Computed values

transition-state theory on RPBE with r2SCAN+rVV10's prefactor gives a single Cl adatom on Rh(100) (remark: the same calculation in r2SCAN+rVV10 missed its lab check on barriers) a Γ_hop per path in the easiest direction at 25 °C of 5.2e+10 s⁻¹.